Computed values

ωB97M-V/SMD//B3LYP-D4 run on the aqueous cleavage of the Si-O bond of SiF3-OTi(OH)3 (a cluster model of a silicate of Ti) by water (helped by H3PO4), 3 further explicit waters, etchant at 1 mol/L, associative path (remark: this method missed its lab check; the change with temperature is unreliable; the metal has fewer neighbors than in many solids, so may react far more easily than its film; the metal may hold too few waters; forms with a further bridge, which can be much lower, were left out) finished: Δ‡G at 80 °C (greatest increase from the reactants or any preceding local minimum, counting those off the path) = 55.6 kJ mol⁻¹, common logarithm of the transition-state theory (TST) rate per bond per second in 1 molar etchant at 80 °C = 4.6, Δ‡G at 160 °C (greatest increase from the reactants or any preceding local minimum, counting those off the path) = 67.7 kJ mol⁻¹, common logarithm of the transition-state theory (TST) rate per bond per second in 1 molar etchant at 160 °C = 4.8